First-principles data

Ga2SbTe3Se [Cm]
functional: HSE06 hybrid DFT
calculated band gap: 0.00 eV

Ta₄W₃ [I4/mmm, No. 139]
functional: MACE-MPA-0 (machine-learned potential)
lowest optical phonon at the zone centre (negative if imaginary): 59.20 cm⁻¹

B₂GaN₂P [I4̄m2, No. 119]
functional: TM
hole mass (harmonic mean over directions): 0.340 m_e

Ag₃Al₂GaLi₃Sc₃ [Imm2, No. 44]
functional: HSE06 hybrid DFT
remark: doubtful: the gap is so narrow that the bands may be crossed or inverted
calculated smallest direct gap: 0.170 eV

BrCl₃Sn [Pmn2₁, No. 31], at 1.5 GPa
functional: rVV10
lowest optical phonon at the zone centre (negative if imaginary): 35.82 cm⁻¹

CNbSiTi [P6₃mc, No. 186]
functional: HSE06 hybrid DFT
calculated band gap: 0.00 eV

Ba3Sc2ZrO9 [P-3m1], +4.5% biaxial strain in the (11-20) plane
functional: rMS-RPBEl
density of states within about 0.4 eV of the Fermi level: 0.784 states/eV per atom

AsCNbTi [P6̄m2, No. 187]
functional: optB88-vdW
energy of formation: -0.88 eV/atom

Ga₂O₇Si₂ [Fd3̄m, No. 227]
functional: r2SCAN meta-GGA
energy of formation: -2.36 eV/atom

ClI₅SnZr [P1, No. 1]
functional: CAM-B3LYP
remark: doubtful: this method may have relaxed the cell to another structure than the given one
calculated band gap: 4.95 eV

Co₄RhTa₃ [Cmmm, No. 65]
functional: DFT (PBEsol)
transverse speed of sound in a polycrystal: 2.087 km/s
elastic Debye temperature: 297.3 K

AgTaO3 [C2/m], +0.8% biaxial strain in the (010) plane
functional: DFT (PBEsol)
energy relative to the unstrained cell: 0.995 meV/atom
mean in-plane stress, positive in tension: 1.380 GPa

As₂Au₂Cs₃K [Pm, No. 6]
functional: r2SCAN meta-GGA
remark: doubtful
mean electronic relative permittivity: 6.336
long-wavelength refractive index (mean over directions): 2.517

Cu₂Ta₃ [I4/mmm, No. 139]
functional: DFT-LDA
volume: 14.9 Å³/atom

Au₂Cs₄PSb [Amm2, No. 38]
functional: PET-OMat-S (machine-learned potential)
energy of formation: -0.51 eV/atom

GaMgRu [I4mm, No. 107]
functional: HSE06 hybrid DFT
bulk modulus: 90 GPa

Al₂B₄Hf₃ [R32, No. 155], +1.6% axial strain along [11̄00] at fixed cross-section
functional: r2SCAN meta-GGA
density of states within about 0.2 eV of the Fermi level: 0.127 states/eV per atom
energy relative to the unstrained cell: 3.483 meV/atom
uniaxial stress, positive in tension: 5.468 GPa

GaHfInN₄Zn [Pm, No. 6]
functional: HSE06 hybrid DFT
remark: without LO-TO splitting
top optical phonon: 736 cm-1

Au₃Ta₂ [Fmmm, No. 69]
functional: DFT-LDA
density of states within about 0.4 eV of the Fermi level: 0.670 states/eV per atom

Al₂CuV [P4/mmm, No. 123]
functional: DFT (PBEsol)
remark: without LO-TO splitting
top optical phonon: 391 cm-1

SrCaNCl [R-3m]
functional: DFT (PBEsol)
bulk modulus: 58 GPa

Al₂Cu₃Ru [Cmmm, No. 65]
functional: DFT (PBEsol)
remark: without LO-TO splitting
top optical phonon: 347 cm-1

AsCu₂Te [P6̄m2, No. 187]
functional: AM05
energy of formation: 0.06 eV/atom

Be₂Se₃TeZn₂ [Pm, No. 6], (100) in-plane biaxial strain of +2%
functional: r²SCAN+SOC
volume: 21.9 Å³/atom

Mg₂O₇Ta₂ [C2/m, No. 12]
functional: DFT (PBEsol)
energy of formation: -2.83 eV/atom

Ca₂OTe [P4/nmm, No. 129]
functional: DFT (PBEsol)
shear modulus (Hill average): 19.56 GPa
Young's modulus (Hill average): 52.63 GPa
elastic constant C11: 85.95 GPa
elastic constant C12: 81.58 GPa
elastic constant C13: 19.27 GPa

LaSi2Al2 [I4/mmm]
functional: DFT (PBEsol)
lowest optical phonon at the zone centre (negative if imaginary): 128.9 cm⁻¹
resistivity from phonons at 300 K (in the basal plane): 31.95 μΩ cm
resistivity from phonons at 300 K (along c): 14.34 μΩ cm
electron-phonon coupling constant λ: 0.689
electrons' mean free path at 300 K: 5.304 nm

In₃Ir₂Sc₃ [P6̄2m, No. 189]
functional: SevenNet-l3i5 (machine-learned potential)
elastic constant C44: 27.32 GPa
Poisson's ratio (Hill average): 0.374
longitudinal speed of sound in a polycrystal: 3.806 km/s
transverse speed of sound in a polycrystal: 1.706 km/s
elastic Debye temperature: 210.4 K

CsGaHP [P3m1, No. 156]
functional: r2SCAN meta-GGA
density: 4.232 g/cm³
mean distance to the nearest neighbour: 2.113 Å
lattice constant a: 3.999 Å
lattice constant c: 6.648 Å
mean distance from the Cs site to its 3 nearest neighbours: 2.793 Å

HfZrO4 [Pmn21]
functional: DFT (PBEsol)
mean electronic relative permittivity: 6.030
long-wavelength refractive index (mean over directions): 2.456

TlPS3 [Immm]
functional: TASK
calculated band gap: 2.70 eV

ZrSn2S2Se4 [P3m1], +1.2% uniaxial strain along [0001]
functional: rVV10
lowest optical phonon at the zone centre (negative if imaginary): 18.35 cm⁻¹